compound & system & functional & remark & result \\
\hline
amorphous oxide of In and Ga in the atomic ratio 3:1 & 12 O atoms (those within 4 Å of the defect) at interstitial H (charge -1; as H on metal; nearest metals In at 1.8 Å, In at 1.9 Å, Ga at 2.8 Å, Ga at 3.0 Å and Ga at 3.7 Å) & r2SCAN & not checked against measurements; a learned potential made the glass; usually not the lowest form at this charge; without the cell's charged background, about 0.2 eV higher per unit of positive charge & average O 1s XPS binding-energy shift (initial-state approximation, referenced to the same atoms without the defect) -0.14 eV \\
amorphous In-Zn oxide (In:Zn = 1:3) & 81 O atoms, defect-free, quenched sample 3 & r2SCAN & not checked against measurements; a learned potential made the glass & O 1s XPS binding energy shift from the all-O average (initial-state approximation, mean of the 25 sites bonded to 2 In and 2 Zn) 0.10 eV; O 1s XPS binding energy shift from the all-O average (initial-state approximation, mean of the 30 sites bonded to 1 In and 3 Zn) 0.06 eV; mean initial-state ΔEB(O 1s) for the 16 sites with O–Zn coordination number 4 (zero at the mean of all O sites) -0.16 eV \\
amorphous multicomponent oxide with In, Ga and Zn cations in a mole ratio of 1:1:2 & 90 O atoms, pristine structure from quench run 3 & r2SCAN & not checked against measurements; a learned potential made the glass & O 1s XPS binding energy shift from the all-O average (initial-state approximation, mean of the 3 sites bonded to 1 In and 2 Zn) -0.42 eV; O 1s XPS binding energy shift from the all-O average (initial-state approximation, mean of the 7 sites bonded to 1 In and 3 Zn) -0.01 eV; mean initial-state ΔEB(O 1s) for the 4 sites with O–Zn coordination number 4 (zero at the mean of all O sites) -0.12 eV \\
low-density amorphous InGaZnO4 (4.75 g/cm³) & 9 non-hydroxyl O atoms (those within 4 Å of the defect) at interstitial H (charge -1; as a hydroxyl; nearest metals Zn at 2.4 Å, In at 2.6 Å, In at 2.6 Å, In at 2.9 Å and Zn at 3.2 Å) & r2SCAN & not checked against measurements; a learned potential made the glass; it may ionize in a larger cell; metals trap two of the electrons, and in HSE06 such forms are almost never as stable as charge +1; without the cell's charged background, about 0.2 eV higher per unit of positive charge & average O 1s XPS binding-energy shift (initial-state approximation, referenced to the same atoms without the defect) -0.08 eV \\
amorphous oxide of Ga and Zn in the atomic ratio 5:1 & 13 O atoms (those within 4 Å of the defect) at an O vacancy (charge 0; the missing O was bonded to 3 Ga; nearest metals Ga at 1.4 Å, Ga at 1.5 Å, Ga at 2.1 Å, Ga at 3.2 Å and Ga at 3.3 Å) & r2SCAN & not checked against measurements; a learned potential made the glass & average O 1s XPS binding-energy shift (initial-state approximation, referenced to the same atoms without the defect) 0.10 eV \\
a-HfO2/a-In3GaZn2O8 stack & model's 2 O atoms bonded to one Hf, one In and one Zn in the amorphous In3GaZn2O8 in a stack & PBEsol on HSE06 geometries & atoms' shifts narrowly missed their lab check; one small model of the interface & average O 1s binding-energy shift in the initial-state approximation, referenced to the mean of the oxygen atoms inside the amorphous In3GaZn2O8 -0.31 eV; minimum initial-state O 1s core-level shift relative to the mean line inside the amorphous In3GaZn2O8 -0.43 eV; maximum initial-state O 1s core-level shift relative to the mean line inside the amorphous In3GaZn2O8 -0.20 eV \\
amorphous In-Ga-Zn oxide (In:Ga:Zn = 1:1:4) & 12 O atoms (those within 4 Å of the defect) at interstitial H (charge -1; as H on metal; nearest metals Zn at 1.6 Å, Zn at 1.9 Å, Zn at 2.6 Å, Zn at 2.8 Å and Zn at 2.9 Å) & r2SCAN & not checked against measurements; a learned potential made the glass; usually not the lowest form at this charge; includes a lasting rearrangement of the glass; without the cell's charged background, about 0.2 eV higher per unit of positive charge & average O 1s XPS binding-energy shift (initial-state approximation, referenced to the same atoms without the defect) -0.03 eV \\
amorphous In-Ga-Zn oxide (In:Ga:Zn = 3:1:1) & 21 O atoms (those within 4 Å of the defect) at an O vacancy holding one H (charge -1; as H on metal; the missing O was bonded to 2 In and 2 Zn; nearest metals Ga at 1.6 Å, In at 1.6 Å, Zn at 2.1 Å, Ga at 3.2 Å and Zn at 3.4 Å) & r2SCAN & not checked against measurements; a learned potential made the glass; it may ionize in a larger cell; metals trap two of the electrons, and in HSE06 such forms are almost never as stable as charge +1; without the cell's charged background, about 0.2 eV higher per unit of positive charge & average O 1s XPS binding-energy shift (initial-state approximation, referenced to the same atoms without the defect) -0.18 eV \\
amorphous multicomponent oxide with In, Ga and Zn cations in a mole ratio of 10:1:1 & 12 non-hydroxyl O atoms (those within 4 Å of the defect) at interstitial H (charge -1; as a hydroxyl; nearest metals In at 2.6 Å, Ga at 2.7 Å, In at 2.7 Å, In at 2.7 Å and In at 2.8 Å) & r2SCAN & not checked against measurements; a learned potential made the glass; it may ionize in a larger cell; metals trap two of the electrons, and in HSE06 such forms are almost never as stable as charge +1; without the cell's charged background, about 0.2 eV higher per unit of positive charge & average O 1s XPS binding-energy shift (initial-state approximation, referenced to the same atoms without the defect) 0.07 eV \\
amorphous multicomponent oxide with In, Ga and Zn cations in a mole ratio of 2:1:1 & 18 O atoms (those within 4 Å of the defect) at an O vacancy holding one H (charge -1; as H on metal; the missing O was bonded to 2 In and 1 Ga; nearest metals Ga at 1.5 Å, In at 1.7 Å, In at 2.3 Å, Ga at 3.8 Å and In at 3.9 Å) & r2SCAN & not checked against measurements; a learned potential made the glass; metals trap two of the electrons, and in HSE06 such forms are almost never as stable as charge +1; without the cell's charged background, about 0.2 eV higher per unit of positive charge & average O 1s XPS binding-energy shift (initial-state approximation, referenced to the same atoms without the defect) -0.09 eV \\
amorphous multicomponent oxide with In, Ga and Zn cations in a mole ratio of 4:1:1 & 12 O atoms (those within 4 Å of the defect) at an O vacancy holding one H (charge +1; as H on metal; the missing O was bonded to 3 In and 1 Zn; nearest metals Zn at 1.9 Å, In at 2.1 Å, In at 2.2 Å, In at 2.4 Å and In at 3.6 Å) & r2SCAN & not checked against measurements; a learned potential made the glass; without the cell's charged background, about 0.2 eV higher per unit of positive charge & average O 1s XPS binding-energy shift (initial-state approximation, referenced to the same atoms without the defect) 0.17 eV \\
Al2O3 on (0001) Al0.25Ga0.75N & model's 10 O atoms bonded to two Al and one Ga in the amorphous Al2O3 in a stack & PBEsol on HSE06 geometries & atoms' shifts narrowly missed their lab check; one small model of the interface; the glass has partly ordered & average O 1s binding-energy shift in the initial-state approximation, referenced to the mean of the oxygen atoms inside the amorphous Al2O3 0.15 eV; minimum initial-state O 1s core-level shift relative to the mean line inside the amorphous Al2O3 -0.37 eV; maximum initial-state O 1s core-level shift relative to the mean line inside the amorphous Al2O3 0.75 eV \\